DFT results

We ran r2SCAN meta-GGA on ScRhPb in Pnma and found that its atomic volume is 20.4 A^3/atom.
When Ni3Pt in P63/mmc is calculated with EAM (force field), the atomic volume is 11.4 A^3/atom.
When AuRhGeS₄ in Imma ((100)-plane biaxial strain: -2.25%) is calculated with HSE06 hybrid DFT, the atomic volume is 17.9 A^3/atom.
We ran MACE-MPA-0 (machine-learned potential) on Ti₂HfVN₄ in R3m ((0001)-plane biaxial strain: +3%) and found that its atomic volume is 10.3 A^3/atom.